Crystal, Space group, System, Method, Remark, Result
monoclinic ordered Sn0.1875Ge0.8125, No. 8, "neutral V_Ge defect (site 4 of 13), supercell size: 48 atoms, chemical potential limit: Ge-rich", DFT-PBEsol, doubtful: a reported test of magnetic order or of stability may not show what is said of it, formation energy -0.45 eV
orthorhombic Zr3PtN, No. 63, "neutral V_N defect, 30-atom simulation cell, with respect to the elemental phases", PET-MAD-S 1.6 (machine-learned potential), -, formation energy 4.59 eV
hexagonal Ru5Si3, No. 193, "neutral H_i defect, supercell size: 32 atoms, chemical potential limit: Ru-rich", DFT-HSE06, doubtful: it includes the strain energy of another functional's geometry, formation energy -0.10 eV
triclinic SrMg11Ni, No. 2, "neutral Ni_i defect, 26-atom simulation cell, with respect to the elemental phases", DFT-HSE06, doubtful: it includes the strain energy of another functional's geometry, formation energy 0.12 eV
Co2AlGe2, P-3m1, "(0001) surface, 9.4 Å film", v2-sregTM, -, E_vac − E_F 4.73 eV
monoclinic Y2Sc5N7 (001), No. 12, thickness t = 14.3 Å, HISS+SOC, -, ionisation energy 4.76 eV
Sr3MnN3, P63/m, "(0001) surface, 10.4 Å film", DFT-HSE06, doubtful, electron affinity (EA) 2.59 eV
ZrO2, Pca21, "Sn substituting for Zr, 1 in 8", DFT-HSE06, -, "cell parameter a 5.310 Å; unit-cell parameter b 5.049 Å; lattice parameter c 5.092 Å; ⟨d_NN⟩ (dopant site, 7-fold coordination) 2.165 Å; ΔV/V (per-atom volumes) 0.767 %"
InSbTe2, -, freestanding sheet, DFT-HSE06, -, E_vac − E_F 3.98 eV
monoclinic Ca3Ga4Al2, No. 12, "neutral Al_Ca defect (13-fold site), supercell of 27 atoms", DFT (LDA), -, electronic DOS in a window of about ±0.4 eV centered on the Fermi energy 0.405 states/eV per atom
tetragonal SnGeSi5C, No. 82, -, DFT (LDA), doubtful: it includes the strain energy of another functional's geometry, Ge2Si5C–Sn2Si5C mixing energy (I-4 endmembers as reference) -16.86 meV per atom
rhombohedral Sc4IrCu2In, No. 166, "neutral V_Ir defect, 32-atom simulation cell, with respect to the elemental phases", r2SCAN+D3(BJ), -, formation energy 3.38 eV
orthorhombic KNOF2 (100), No. 62, thickness t = 13.8 Å, N12, -, electron affinity (EA) 3.79 eV
orthorhombic SrPtGa3 (100), No. 63, thickness t = 6.3 Å, DFT-r2SCAN, -, surface energy 1.13 J m-2
rhombohedral CaScSe2 (10-10), No. 166, thickness t = 5.7 Å, DFT-r2SCAN, -, ⟨d_NN⟩ 2.701 Å; extent of the slab's atomic coordinates along the surface normal 5.626 Å; minimum atomic pair distance r_min 2.612 Å
orthorhombic ordered K2AgAuSe0.5S1.5, No. 44, -, DFT-PBEsol, -, E_f -0.65 eV per atom